Formula	Space group	Method	Remark	Formation enthalpy [eV per atom]
In4AsPSb2	Pm	PET-MAD-S 1.6 (machine-learned potential)	-	-0.28
GeSr2Te3	No. 164	DFT (LDA)	doubtful: it includes the strain energy of another functional's geometry	-1.15
zinc cadmium lead oxide (ZnCdPb2O4)	No. 107	DFT (LDA)	doubtful: it includes the strain energy of another functional's geometry	-1.06
Tl4PtNiH4	P4/mmm	MACE-MPA-0 (machine-learned potential)	-	0.12